Simulation summary

BiPd6La [P4/mmm, no. 123], neutral palladium interstitial (Pd_{i}), supercell size: 32 atoms | r2SCAN | maximum displacement of a host atom from its unrelaxed position: 1.568 Å
Al2Mo5Ti [R-3m, no. 166], neutral aluminum-site vacancy (V_{Al}), supercell size: 32 atoms | r2SCAN | maximum displacement of a host atom from its unrelaxed position: 0.729 Å
KRbTeF6 [P3, no. 143], neutral xenon at an interstitial site (Xe_{i}), supercell size: 27 atoms | r2SCAN | maximum displacement of a host atom from its unrelaxed position: 2.013 Å
Ba2RuN2 [I4/mmm], neutral Ru interstitial, 25-atom cell | r2SCAN | maximum displacement of a host atom from its unrelaxed position: 1.187 Å